{"compound": "CoIrSi2", "space_group": "Pmn21", "method": "rSCAN", "remark": "doubtful: it includes the strain energy of another functional's geometry", "E_mix (ref. IrSi and CoSi, both Pnma) [meV atom⁻¹]": 14.70}